Simulation summary

La on Zr's site next to La on Zr's site in HfZrO4 (Pc) (polar orthorhombic phase, Hf and Zr in alternate (001) planes, charge -1, spin 1/2, about C1 symmetry, nucleus: Zr with 7 O at 2.02 to 2.28 Å, 2.12 Å from the atom with the most spin) was studied in r2SCAN on HSE06 geometries (remark: this charge is never the stable one; the isotropic part lacks core polarization; in a test radical the isotropic part was over 25% off the all-electron value), where its axial ⁹¹Zr hyperfine coupling b (A∥ = a + 2b) equals -0.71 MHz.